r2SCAN+rVV10 run on Lu2SF4 (R-3m) finished: magnetization M = 0.0 μB/atom
r²SCAN run on Ho5In3 (P4/mbm) (remark: 4f moments left out; the magnetic order is undecided) finished: magnetization M = 0.1 μB/atom